Simulation summary

HSE06 on r²SCAN geometries gives a Zn atom (bonded to 5 O at 1.99 to 2.32 Å) in InGaZnO4 (amorphous, low density, 5.53 g/cm³) (pristine, quenched model 1) (remark: such values missed their lab check; a learned potential made the glass) a ⁶⁷Zn C_Q of 28.2 MHz.